Simulation summary

At the r2SCAN+rVV10 level, the reaction Hthd → thd* + H* (by O-H scission; Hthd = 2,2,6,6-tetramethyl-3,5-heptanedione (enol)) on bare Mo(110) (1.54 nm² cell) shows a Bader charge of the reacting Mo atom at the transition state of 0.17 e, a Bader charge of the reacting O atom at the transition state of -1.08 e and a Bader charge of the reacting H atom at the transition state of 0.22 e. According to r2SCAN+rVV10, the reaction O-MoCl4* + BH3 → O-MoHCl3* + BH2Cl (ligand swap with a co-reactant; following O-H* + MoCl5 → O-MoCl4* + HCl; the grafted Mo is bonded to one O of the surface) on hydroxylated α-cristobalite SiO2(101) with 4.9 single silanols per nm² (cell cross-section 1.63 nm² parallel to the surface) has a Bader charge of the reacting Mo atom at the transition state of 2.09 e, a Bader charge of the reacting Cl atom at the transition state of -0.68 e, a Bader charge of the reacting B atom at the transition state of 1.98 e and a Bader charge of the reacting H atom at the transition state of -0.23 e.